phonons at Γ and the response to a field (r2SCAN+rVV10) gives orthorhombic Ge₂BiP₃ (Pnma, no. 62) (temperature: 300, bands: hse06, carriers: holes, doping: 19) an AMSET input static dielectric constant ε_0 of 13.6 and an effective polar optical phonon energy ħω_po of 23 meV.

phonons at Γ and the response to a field (r2SCAN) gives triclinic Be₂GeO₄ (P-1, no. 2) (temperature: 300, bands: hse06, carriers: electrons, doping: 19) an AMSET input static dielectric constant ε_0 of 6.9 and an effective polar optical phonon energy ħω_po of 82 meV.

phonons at Γ and the response to a field (PBEsol) gives rhombohedral HoKS₂ (R-3m, no. 166) (temperature: 300, carriers: holes, doping: 19) an AMSET input static dielectric constant ε_0 of 12.3 and an effective polar optical phonon energy ħω_po of 35 meV.

phonons at Γ and the response to a field (r2SCAN) predicts that orthorhombic BeO (beryllium monoxide) (Pbam, no. 55) (temperature: 300, bands: hse06, carriers: holes, doping: 19) has an AMSET input static dielectric constant ε_0 of 6.9 and an effective polar optical phonon energy ħω_po of 136 meV.

phonons at Γ and the response to a field (r2SCAN) gives cubic Mg₂SiO₄ (dimagnesium silicate) (Fd-3m, no. 227) (temperature: 300, bands: hse06, carriers: electrons, doping: 19) an AMSET input static dielectric constant ε_0 of 7.5 and an effective polar optical phonon energy ħω_po of 88 meV.

r2SCAN predicts that AlSbO4 (P2/c) (temperature: 300, carriers: electrons, doping: 19) has an AMSET input static dielectric constant ε_0 of 10.7, an effective polar optical phonon energy ħω_po of 81 meV and a longitudinal modulus used as AMSET input of 396 GPa.

phonons at Γ and the response to a field (r2SCAN) gives YSeF (P-6m2) (temperature: 300, bands: hse06, carriers: holes, doping: 19) an AMSET input static dielectric constant ε_0 of 17.0 and an effective polar optical phonon energy ħω_po of 36 meV.

phonons at Γ and the response to a field (r2SCAN) predicts that o-silicon diphosphide (Pnma, no. 62) (temperature: 300, bands: hse06, carriers: holes, doping: 19) has an AMSET input static dielectric constant ε_0 of 8.5 and an effective polar optical phonon energy ħω_po of 52 meV.

phonons at Γ and the response to a field (r2SCAN+rVV10) gives tetragonal Ga₂GeI₂ (I-4m2, no. 119) (temperature: 300, bands: hse06, carriers: holes, doping: 19) an AMSET input static dielectric constant ε_0 of 10.3 and an effective polar optical phonon energy ħω_po of 16 meV.

phonons at Γ and the response to a field (r2SCAN) gives trigonal GaRbSbH (P3m1, no. 156) (temperature: 300, bands: hse06, carriers: electrons, doping: 19) an AMSET input static dielectric constant ε_0 of 10.9 and an effective polar optical phonon energy ħω_po of 20 meV.

phonons at Γ and the response to a field (r2SCAN) gives orthorhombic ZnBa₂S₃ (Pnma, no. 62) (temperature: 300, bands: hse06, carriers: holes, doping: 19) an AMSET input static dielectric constant ε_0 of 12.7 and an effective polar optical phonon energy ħω_po of 31 meV.

phonons at Γ and the response to a field (r2SCAN) gives rhombohedral HgSrO₂ (R-3m, no. 166) (temperature: 300, bands: hse06, carriers: holes, doping: 19) an AMSET input static dielectric constant ε_0 of 6.9 and an effective polar optical phonon energy ħω_po of 40 meV.

phonons at Γ and the response to a field (r2SCAN) gives trigonal Al₂AcH (P3m1, no. 156) (temperature: 300, bands: hse06, carriers: holes, doping: 19) an AMSET input static dielectric constant ε_0 of 43.3 and an effective polar optical phonon energy ħω_po of 42 meV.

phonons at Γ and the response to a field (r2SCAN+rVV10) gives tetragonal AgBaTeBr (P4/nmm, no. 129) (temperature: 300, bands: hse06, carriers: electrons, doping: 19) an AMSET input static dielectric constant ε_0 of 14.1 and an effective polar optical phonon energy ħω_po of 17 meV.

phonons at Γ and the response to a field (r2SCAN+rVV10) predicts that Cs2NaBiBr6 (I4/m) (temperature: 300, bands: hse06, carriers: holes, doping: 19) has an AMSET input static dielectric constant ε_0 of 8.2 and an effective polar optical phonon energy ħω_po of 16 meV.

phonons at Γ and the response to a field (PBEsol) predicts that SmInSe2 (R-3m) (temperature: 300, carriers: holes, doping: 19) has an AMSET input static dielectric constant ε_0 of 28.5 and an effective polar optical phonon energy ħω_po of 19 meV.

phonons at Γ and the response to a field (r2SCAN+rVV10) predicts that tetragonal Ga₂MgTe₄ (I-4, no. 82) (temperature: 300, carriers: electrons, doping: 19) has an AMSET input static dielectric constant ε_0 of 10.2 and an effective polar optical phonon energy ħω_po of 25 meV.

phonons at Γ and the response to a field (r2SCAN+rVV10) gives triclinic Nb₂Cs₃Cl₁₅ (P-1, no. 2) (temperature: 300, bands: hse06, carriers: holes, doping: 19) an AMSET input static dielectric constant ε_0 of 6.9 and an effective polar optical phonon energy ħω_po of 21 meV.

phonons at Γ and the response to a field (r2SCAN) predicts that Au3TaTe4 (P-43m) (temperature: 300, bands: hse06, carriers: electrons, doping: 19) has an AMSET input static dielectric constant ε_0 of 10.2 and an effective polar optical phonon energy ħω_po of 9 meV.

phonons at Γ and the response to a field (r2SCAN+rVV10) predicts that tetragonal RbBrCl (I4/mmm, no. 139) has an AMSET input static dielectric constant ε_0 of 8.3 and an effective polar optical phonon energy ħω_po of 17 meV.